Simulation summary

HSE06 on r²SCAN+rVV10 geometries gives lithium and aluminum co-doped zinc blende ZnO, 16.7 at.% Li and 16.7 at.% Al on the cation sublattice (fully relaxed, single Zn₃₂Li₈Al₈O₄₈ SQS) (remark: not checked against measurements) a relative energy with respect to the wurtzite phase of -0.8 meV per formula unit. rev-vdW-DF2 gives an ordered monolayer of the phosphonic acid C10H6F17O3P (R-PO(OH)2 → RPO3H* + H*, R = 1H,1H,2H,2H-perfluorodecyl, H* on a surface anion) on bare monoclinic ZrO2(001) (1.86 molecules per nm², 1 per cell) (remark: protons moved, so the layer isn't quite the equation's product; includes a rearrangement of the surface; the reference surface relaxed to a lower form) a tail gauche bond count of 0 per cell, an average number of bonds between adsorbate and surface, Nb of 4 per molecule and an avg. bond length, adsorbate O to substrate Zr of 2.25 Å.